First-principles data

Crystal; Space group; System; Method; Remark; Result; measured
MgV2P2O10; C2/m, monoclinic; -; HSE06 hybrid DFT; doubtful; theoretical widest gap in the density of states around E_F 3.691 eV; -
Sc2MnPd9; P4/mmm, tetragonal; -; r²SCAN+rVV10; -; "density of states N(E) averaged over approximately E_F ± 0.4 eV 0.706 states/eV per atom; spin polarization near the Fermi level -2.17 %; maximum local spin moment 4.271 Bohr magnetons"; -
Fe2IrAl3; P4/mmm; (110) surface, 8.2 Å film; DFT (PBEsol); -; WF 4.8 eV; -
Mg3Y3Ir2Au; P-62m; (10-10) surface, 6.4 Å film; MACE-MPA-0 (machine-learned potential); -; surface energy σ 1.2 J/m2; -
CuAl5; P4/mmm, tetragonal; (101) surface, 5.4 Å thin film; HSE06 hybrid DFT; -; theoretical band gap E_g 0.0 eV; -
SrGe2I6; -; neutral Ge_I (next to 1 Ge and 2 Sr) in a sheet, 27-atom simulation cell, with respect to the elemental phases; DFT-LDA; doubtful: it includes the strain energy of another functional's geometry; E_f 4.9 eV; -
Ca4GeTe5; I4/mmm, tetragonal; -; HSE06 hybrid DFT; -; median energy of optical transitions 4.117 eV; -
D019 WCo3; P63/mmc, hexagonal; Ti_Co, 1 out of 18; r2SCAN meta-GGA; doubtful: it includes the strain energy of another functional's geometry; energy of substitution 0.4 eV; -
In5P2Sb3; Cm, monoclinic; Sn_In (site 3 of 5), 1 out of 15; DFT-LDA; doubtful: it includes the strain energy of another functional's geometry; energy of substitution 0.7 eV; -
Rh4Ni; Immm, orthorhombic; (001) surface, 19.7 Å thin film; DFT (PBEsol); -; WF 4.9 eV; -
Hf2Pt2InSb; I-42d, tetragonal; -; r2SCAN meta-GGA; -; enthalpy of formation -1.0 eV per atom; -
Pd3Ge; I4/mcm, tetragonal; neutral V_Ge, supercell of 32 atoms; DFT (PBEsol); -; density of states N(E) averaged over approximately E_F ± 0.4 eV 0.593 states/eV per atom; -
La2PdSb2; P63mc, hexagonal; neutral Pd_i, 40-atom simulation cell, with respect to the elemental phases; BLYP; doubtful: it includes the strain energy of another functional's geometry; E_f 0.3 eV; -
monoclinic tungsten trioxide; P21/c, monoclinic; Se_W (site 2 of 2), 1 out of 8; HSE06 hybrid DFT; doubtful: the cell isn't fully relaxed; "theoretical widest gap in the density of states around E_F 2.536 eV; theoretical electronic gap between occupied and empty levels 2.536 eV"; undoped WO3 (monoclinic, P21/c): band gap 2.8 eV
Ag3AsS4; Pmn21; (100) surface, 3.9 Å film; DFT-LDA; doubtful: it includes the strain energy of another functional's geometry; surface energy σ 0.5 J/m2; -
Rh3Al4; R-3m; (0001) surface, 13.4 Å film; DFT (PBEsol); -; WF 4.5 eV; -